Simulation summary

At the r2SCAN+rVV10 level, Au4MgGd3 (No. 229) shows a mass density of 12.09 g/cm^3, a decomposition energy ΔEd (compound minus competing phases) of 73 meV/atom, an atomization energy per atom of 4.47 eV per atom and a DOS at the Fermi level of 0.60 per eV per atom. According to r2SCAN+U, VAl2BeO6 (No. 33) has a mass density of 4.03 g/cm^3 and a decomposition energy ΔEd (compound minus competing phases) of 8 meV/atom. According to PBE, AlZn2Si2N5 (No. 20) has a mass density of 4.48 g/cm^3, a decomposition energy ΔEd (compound minus competing phases) of 14 meV/atom and an atomization energy per atom of 4.98 eV per atom. At the r²SCAN level, Al4Ru5Ce (No. 166) shows a mass density of 8.65 g/cm^3, a decomposition energy ΔEd (compound minus competing phases) of 22 meV/atom and a DOS at the Fermi level of 0.41 per eV per atom. At the r²SCAN level, Cu2BaGeSe4 (No. 13) shows a mass density of 5.07 g/cm^3, a decomposition energy ΔEd (compound minus competing phases) of 130 meV/atom and an atomization energy per atom of 3.70 eV per atom. In the lab, Cu2BaGeSe4 (trigonal, P31) shows a density of 5.462 g/cm³ (single crystal, from X-ray cell). At the PBE level, GaMgLi2 (No. 216) shows a mass density of 2.57 g/cm^3, a decomposition energy ΔEd (compound minus competing phases) of -13 meV/atom, an atomization energy per atom of 2.08 eV per atom and a DOS at the Fermi level of 0.29 per eV per atom. According to r²SCAN, Mn2MgLiS4 (No. 7) has a mass density of 2.62 g/cm^3, an atomization energy per atom of 3.88 eV per atom and a DOS at the Fermi level of 0.42 per eV per atom. At the r2SCAN+U level, GdMnO3 (Pnma) shows a mass density of 7.41 g/cm^3 and a decomposition energy ΔEd (compound minus competing phases) of -60 meV/atom. At the r²SCAN level, LiBeBO3 (P-1) shows a mass density of 2.46 g/cm^3, a decomposition energy ΔEd (compound minus competing phases) of 10 meV/atom and an atomization energy per atom of 6.04 eV per atom. At the r²SCAN level, GaCoSr2O5 (No. 9) shows a mass density of 5.28 g/cm^3, a decomposition energy ΔEd (compound minus competing phases) of 17 meV/atom and an atomization energy per atom of 5.17 eV per atom. According to r²SCAN, Bi2TbLi3 (No. 164) has a mass density of 7.28 g/cm^3 and a DOS at the Fermi level of 0.02 per eV per atom. At the r2SCAN+rVV10 level, Pb2SeS (No. 166) shows a mass density of 7.91 g/cm^3, a decomposition energy ΔEd (compound minus competing phases) of 5 meV/atom and an atomization energy per atom of 3.66 eV per atom. At the r2SCAN+rVV10 level, CoCsO2 (No. 63) shows a mass density of 4.33 g/cm^3, a decomposition energy ΔEd (compound minus competing phases) of 39 meV/atom and an atomization energy per atom of 4.32 eV per atom. At the r2SCAN+U level, norrishite (Mn2LiKSi4O12) shows a mass density of 3.24 g/cm^3 and a decomposition energy ΔEd (compound minus competing phases) of -24 meV/atom. As measured, it has a density of 3.26 g/cm³ (norrishite, printed as specific gravity). At the r2SCAN+rVV10 level, Tl3LiBr6 (No. 225) shows a mass density of 6.00 g/cm^3, a decomposition energy ΔEd (compound minus competing phases) of 44 meV/atom and an atomization energy per atom of 2.68 eV per atom. According to r2SCAN+rVV10, Nb7O14I8 (C2/m) (no spin) has a mass density of 4.53 g/cm^3 and an atomization energy per atom of 5.54 eV per atom. According to r2SCAN+rVV10, RuCsO3 (No. 187) has a mass density of 5.39 g/cm^3, a decomposition energy ΔEd (compound minus competing phases) of 1 meV/atom and an atomization energy per atom of 4.65 eV per atom. At the r2SCAN+rVV10 level, CuSiO6H6 (No. 1) shows a mass density of 3.33 g/cm^3, a decomposition energy ΔEd (compound minus competing phases) of 57 meV/atom and an atomization energy per atom of 4.26 eV per atom. According to r2SCAN+U, Co2F7 (P-1) has a mass density of 3.75 g/cm^3 and a decomposition energy ΔEd (compound minus competing phases) of 34 meV/atom. At the r²SCAN level, CsSb2F7 (C2/c) shows a mass density of 4.62 g/cm^3, a decomposition energy ΔEd (compound minus competing phases) of -9 meV/atom and an atomization energy per atom of 3.85 eV per atom. At the vdW-DF-cx level, RuSn2Br6 (No. 148) shows a mass density of 5.21 g/cm^3. According to r²SCAN, AlCu3Pt4 (No. 139) has a mass density of 15.24 g/cm^3, an atomization energy per atom of 5.21 eV per atom and a DOS at the Fermi level of 0.37 per eV per atom. According to r2SCAN+U, FeSiF6 (P-1) has a mass density of 3.59 g/cm^3. At the r2SCAN+rVV10 level, K3SbO3 (No. 160) shows a mass density of 3.40 g/cm^3, a decomposition energy ΔEd (compound minus competing phases) of 158 meV/atom and an atomization energy per atom of 3.57 eV per atom.